3C-SiC (space group F-43m), interstitial Si, 3C polytype, charge +3, spin 1/2, about C3v symmetry by PBEsol on HSE06 geometries (remark: the cell is far too small for this state) → total carbon spin population 0.26 electrons, total silicon spin population 0.74 electrons
carbon (space group Fd-3m), Co_{C} center, charge state 0, total spin 1/2, approximate point group C2v by hybrid DFT (HSE06) → total carbon spin population 0.43 electrons, total cobalt spin population 0.57 electrons
monoclinic gallium oxide, C_{O}-S_{O} associate, defect charge +1, S = 1/2, O positions (3 × Ga, d_avg = 1.91 Å) and (3 × Ga, d_avg = 1.91 Å), ~C1 point symmetry by DD-PBE0 on HSE06 geometries (remark: this charge is never the stable one) → total carbon spin population 0.66 electrons, total gallium spin population 0.09 electrons, total oxygen spin population 0.14 electrons, total sulfur spin population 0.11 electrons
monoclinic hafnium oxide (space group P21/c), C_{O}-Ta_{Hf} associate, q = -2, S = 1/2, 4-fold coordinated O site with a mean Hf–O distance of 2.20 Å, approximate C1 symmetry by r2SCAN on HSE06 geometries → total carbon spin population 0.01 electrons, total hafnium spin population 0.20 electrons, total oxygen spin population 0.24 electrons, total tantalum spin population 0.55 electrons